First-principles data

Task: estimate the HSE06 hybrid DFT result for SrCaGe [Pnma].
Answer: theoretical least direct gap 0.88 eV and theoretical band gap with spin-orbit coupling 0.86 eV

Task: estimate the r2SCAN meta-GGA result for Rb3TlV2O8 [P-3m1].
Answer: theoretical band gap 2.98 eV